{"formula": "amorphous In-Ga-Zn oxide (In:Ga:Zn = 1:4:1)", "case": "O atom (bonded to 1 In and 2 Ga; 3.20 Å from the defect) at interstitial H (charge -1; as a hydroxyl; nearest metals Ga at 2.4 Å, Ga at 2.7 Å, In at 2.8 Å, In at 3.0 Å and Ga at 3.1 Å)", "xc": "r2SCAN meta-GGA", "remark": "not checked against measurements; a learned potential made the glass; metals trap two of the electrons, and in HSE06 such forms are almost never as stable as charge +1; without the cell's charged background, about 0.2 eV higher per unit of positive charge; with the core hole its sign may differ", "initial-state ΔBE(O 1s) vs. the O mean in the defect-free film [eV]": -0.01, "initial-state contribution to the O 1s binding energy shift, referenced to the same atom with no defect present [eV]": -0.11}
{"formula": "a-GaZnO (Ga:Zn = 5:1)", "case": "O atom (bonded to 3 Ga and 1 Zn; to 2 Ga and 2 Zn without the defect; 3.73 Å from the defect) at interstitial H (charge -1; as a hydroxyl; nearest metals Ga at 2.3 Å, Ga at 2.4 Å, Ga at 2.6 Å, Ga at 2.7 Å and Zn at 3.1 Å)", "xc": "r2SCAN meta-GGA", "remark": "not checked against measurements; a learned potential made the glass; metals trap two of the electrons; without the cell's charged background, about 0.2 eV higher per unit of positive charge; with the core hole its sign may differ", "initial-state ΔBE(O 1s) vs. the O mean in the defect-free film [eV]": -0.12, "initial-state contribution to the O 1s binding energy shift, referenced to the same atom with no defect present [eV]": 0.34}
{"formula": "a-InGaZnO (In:Ga:Zn = 2:3:1)", "case": "O atom (bonded to 1 In and 2 Ga; to 2 In and 2 Ga without the defect; 3.83 Å from the defect) at interstitial H (charge +1; as a hydroxyl; nearest metals Zn at 2.5 Å, Ga at 2.6 Å, In at 2.6 Å, In at 2.7 Å and In at 2.7 Å)", "xc": "r2SCAN meta-GGA", "remark": "not checked against measurements; a learned potential made the glass; without the cell's charged background, about 0.2 eV higher per unit of positive charge; with the core hole its sign may differ", "initial-state ΔBE(O 1s) vs. the O mean in the defect-free film [eV]": 0.54, "initial-state contribution to the O 1s binding energy shift, referenced to the same atom with no defect present [eV]": -0.05}
{"formula": "a-InGaO (In:Ga = 1:2)", "case": "O atom (bonded to 2 In and 1 Ga; 2.91 Å from the defect) at interstitial H (charge -1; as a hydroxyl; nearest metals Ga at 2.5 Å, Ga at 2.6 Å, In at 2.7 Å, In at 3.2 Å and Ga at 3.2 Å)", "xc": "r2SCAN meta-GGA", "remark": "not checked against measurements; a learned potential made the glass; metals trap two of the electrons, and in HSE06 such forms are almost never as stable as charge +1; without the cell's charged background, about 0.2 eV higher per unit of positive charge; with the core hole its sign may differ", "initial-state ΔBE(O 1s) vs. the O mean in the defect-free film [eV]": -0.40, "initial-state contribution to the O 1s binding energy shift, referenced to the same atom with no defect present [eV]": -0.07}
{"formula": "a-GaZnO (Ga:Zn = 2:1)", "case": "O atom (bonded to 2 Ga and 1 Zn; 3.37 Å from the defect) at interstitial H (charge -1; as a hydroxyl; nearest metals Ga at 2.5 Å, Zn at 2.6 Å, Ga at 2.7 Å, Zn at 2.7 Å and Zn at 2.9 Å)", "xc": "r2SCAN meta-GGA", "remark": "not checked against measurements; a learned potential made the glass; metals trap two of the electrons; includes a lasting rearrangement of the glass; without the cell's charged background, about 0.2 eV higher per unit of positive charge; with the core hole its sign may differ", "initial-state ΔBE(O 1s) vs. the O mean in the defect-free film [eV]": -0.53, "initial-state contribution to the O 1s binding energy shift, referenced to the same atom with no defect present [eV]": -0.35}
{"formula": "a-InZnO (In:Zn = 1:5)", "case": "O atom (bonded to 4 Zn; 3.41 Å from the defect) at an O vacancy (charge +2; the missing O was bonded to 1 In and 3 Zn; nearest metals Zn at 2.0 Å, Zn at 2.2 Å, Zn at 2.5 Å, In at 2.6 Å and In at 3.3 Å)", "xc": "r2SCAN meta-GGA", "remark": "not checked against measurements; a learned potential made the glass; without the cell's charged background, about 0.2 eV higher per unit of positive charge; with the core hole its sign may differ", "initial-state ΔBE(O 1s) vs. the O mean in the defect-free film [eV]": 0.52, "initial-state contribution to the O 1s binding energy shift, referenced to the same atom with no defect present [eV]": 0.38}
{"formula": "a-InGaO (In:Ga = 2:1)", "case": "O atom (bonded to 3 In and 1 Ga; 2.89 Å from the defect) at an O vacancy holding one H (charge -1; as H on metal; the missing O was bonded to 4 In; nearest metals In at 2.1 Å, In at 2.2 Å, In at 2.3 Å, In at 2.4 Å and Ga at 2.7 Å)", "xc": "r2SCAN meta-GGA", "remark": "not checked against measurements; a learned potential made the glass; it may ionize in a larger cell; metals trap two of the electrons, and in HSE06 such forms are almost never as stable as charge +1; without the cell's charged background, about 0.2 eV higher per unit of positive charge; with the core hole its sign may differ", "initial-state ΔBE(O 1s) vs. the O mean in the defect-free film [eV]": -0.16, "initial-state contribution to the O 1s binding energy shift, referenced to the same atom with no defect present [eV]": 0.05}
{"formula": "a-InGaO (In:Ga = 1:5)", "case": "O atom (bonded to 3 Ga; 2.87 Å from the defect) at an O vacancy (charge +2; the missing O was bonded to 3 Ga; nearest metals Ga at 2.2 Å, Ga at 2.6 Å, Ga at 2.9 Å, Ga at 3.1 Å and Ga at 3.1 Å)", "xc": "r2SCAN meta-GGA", "remark": "not checked against measurements; a learned potential made the glass; without the cell's charged background, about 0.2 eV higher per unit of positive charge; with the core hole its sign may differ", "initial-state ΔBE(O 1s) vs. the O mean in the defect-free film [eV]": 0.39, "initial-state contribution to the O 1s binding energy shift, referenced to the same atom with no defect present [eV]": 0.28}
{"formula": "amorphous InGaZnO4 of low density (4.75 g/cm³)", "case": "interstitial H (charge +1)", "xc": "r2SCAN meta-GGA", "remark": "not checked against measurements; a learned potential made the glass; without the cell's charged background, about 0.2 eV higher per unit of positive charge; with the core hole its sign may differ; some sites aren't minima in HSE06; some sites include a lasting rearrangement of the glass", "average over 33 defect sites of the mean initial-state O 1s core-level binding-energy shift of non-hydroxyl O atoms within 4 Å of the defect, relative to the same atoms without the defect [eV]": 0.15, "minimum over 33 defect sites of the mean initial-state O 1s core-level binding-energy shift of non-hydroxyl O atoms within 4 Å of the defect, relative to the same atoms without the defect [eV]": -0.22, "highest of 33 per-site averages of the initial-state O 1s XPS binding energy shift for non-hydroxyl oxygen within 4 Å of the defect, with respect to the same atoms in its absence [eV]": 0.30}
{"formula": "amorphous In-Ga-Zn oxide (In:Ga:Zn = 5:1:6)", "case": "O atom (bonded to 1 In, 1 Ga and 2 Zn; 3.08 Å from the defect) at an O vacancy with one H 2.7 Å away (charge -1; as H on metal; the missing O was bonded to 1 In and 3 Zn; the metals nearest to the vacant site are Zn at 1.6 Å, Zn at 1.8 Å, In at 2.0 Å, Zn at 2.2 Å and Zn at 3.1 Å)", "xc": "r2SCAN meta-GGA", "remark": "not checked against measurements; a learned potential made the glass; it may ionize in a larger cell; metals trap two of the electrons, and in HSE06 such forms are almost never as stable as charge +1; without the cell's charged background, about 0.2 eV higher per unit of positive charge; with the core hole its sign may differ", "initial-state ΔBE(O 1s) vs. the O mean in the defect-free film [eV]": -0.09, "initial-state contribution to the O 1s binding energy shift, referenced to the same atom with no defect present [eV]": -0.29}